{"formula": "PdPS4", "sg": "P-1", "xc": "r²SCAN+rVV10", "remark": "metallic, and in good metals electrons carry most of the heat", "Pugh's ratio B/G": 2.04, "longitudinal sound velocity vL [km s⁻¹]": 2.79, "shear-wave speed cs [km s⁻¹]": 1.52, "mean sound speed [km s⁻¹]": 1.70, "TD [K]": 176, "minimum phonon thermal conductivity [W m⁻¹ K⁻¹]": 0.39}
{"formula": "La8GeAs3Te4", "sg": "R-3m", "xc": "r²SCAN+rVV10", "remark": "metallic, and in good metals electrons carry most of the heat", "Pugh's ratio B/G": 1.77, "longitudinal sound velocity vL [km s⁻¹]": 4.24, "shear-wave speed cs [km s⁻¹]": 2.41, "mean sound speed [km s⁻¹]": 2.67, "TD [K]": 251, "minimum phonon thermal conductivity [W m⁻¹ K⁻¹]": 0.50}
{"formula": "LaPd2P2", "sg": "I4/mmm", "xc": "DFT-r2SCAN", "remark": "metallic, and in good metals electrons carry most of the heat", "Pugh's ratio B/G": 2.30, "longitudinal sound velocity vL [km s⁻¹]": 5.17, "shear-wave speed cs [km s⁻¹]": 2.71, "mean sound speed [km s⁻¹]": 3.04, "TD [K]": 347, "minimum phonon thermal conductivity [W m⁻¹ K⁻¹]": 0.87}
{"formula": "Ca3Fe2Mo2O12", "sg": "P1", "xc": "r²SCAN+U", "Pugh's ratio B/G": 1.93, "longitudinal sound velocity vL [km s⁻¹]": 7.45, "shear-wave speed cs [km s⁻¹]": 4.12, "mean sound speed [km s⁻¹]": 4.60, "TD [K]": 601, "minimum phonon thermal conductivity [W m⁻¹ K⁻¹]": 1.7}
{"formula": "YbCu2Ge2", "sg": "I4/mmm", "xc": "DFT-r2SCAN", "remark": "metallic, and in good metals electrons carry most of the heat", "Pugh's ratio B/G": 1.96, "longitudinal sound velocity vL [km s⁻¹]": 4.30, "shear-wave speed cs [km s⁻¹]": 2.37, "mean sound speed [km s⁻¹]": 2.64, "TD [K]": 307, "minimum phonon thermal conductivity [W m⁻¹ K⁻¹]": 0.77}
{"formula": "Y2PdSn6", "sg": "Cmmm", "xc": "DFT-r2SCAN", "remark": "metallic, and in good metals electrons carry most of the heat", "Pugh's ratio B/G": 1.75, "longitudinal sound velocity vL [km s⁻¹]": 4.05, "shear-wave speed cs [km s⁻¹]": 2.31, "mean sound speed [km s⁻¹]": 2.56, "TD [K]": 261, "minimum phonon thermal conductivity [W m⁻¹ K⁻¹]": 0.56}
{"formula": "C8H2Cu2N12O", "sg": "C2/c", "xc": "r²SCAN+rVV10", "Pugh's ratio B/G": 2.26, "longitudinal sound velocity vL [km s⁻¹]": 4.35, "shear-wave speed cs [km s⁻¹]": 2.29, "mean sound speed [km s⁻¹]": 2.56, "TD [K]": 328, "minimum phonon thermal conductivity [W m⁻¹ K⁻¹]": 0.92}
{"formula": "Ca2InGa2", "sg": "Cmmm", "xc": "DFT-r2SCAN", "remark": "metallic, and in good metals electrons carry most of the heat", "Pugh's ratio B/G": 1.50, "longitudinal sound velocity vL [km s⁻¹]": 4.15, "shear-wave speed cs [km s⁻¹]": 2.47, "mean sound speed [km s⁻¹]": 2.73, "TD [K]": 280, "minimum phonon thermal conductivity [W m⁻¹ K⁻¹]": 0.60}
{"formula": "Pd8Al2Te", "sg": "C2/m", "xc": "DFT-r2SCAN", "remark": "metallic, and in good metals electrons carry most of the heat", "Pugh's ratio B/G": 3.92, "longitudinal sound velocity vL [km s⁻¹]": 4.24, "shear-wave speed cs [km s⁻¹]": 1.85, "mean sound speed [km s⁻¹]": 2.09, "TD [K]": 248, "minimum phonon thermal conductivity [W m⁻¹ K⁻¹]": 0.70}
{"formula": "YAg2ScO4", "sg": "P-3m1", "xc": "DFT-r2SCAN", "Pugh's ratio B/G": 3.75, "longitudinal sound velocity vL [km s⁻¹]": 5.43, "shear-wave speed cs [km s⁻¹]": 2.41, "mean sound speed [km s⁻¹]": 2.72, "TD [K]": 327, "minimum phonon thermal conductivity [W m⁻¹ K⁻¹]": 0.93}
{"formula": "Na3Ga(HPO4)(PO4)(OH)", "sg": "C2/m", "xc": "DFT-r2SCAN", "Pugh's ratio B/G": 2.00, "longitudinal sound velocity vL [km s⁻¹]": 5.99, "shear-wave speed cs [km s⁻¹]": 3.28, "mean sound speed [km s⁻¹]": 3.66, "TD [K]": 486, "minimum phonon thermal conductivity [W m⁻¹ K⁻¹]": 1.4}
{"formula": "La6CrO12", "sg": "R-3", "xc": "DFT-r2SCAN", "Pugh's ratio B/G": 2.58, "longitudinal sound velocity vL [km s⁻¹]": 5.67, "shear-wave speed cs [km s⁻¹]": 2.86, "mean sound speed [km s⁻¹]": 3.21, "TD [K]": 382, "minimum phonon thermal conductivity [W m⁻¹ K⁻¹]": 1.0}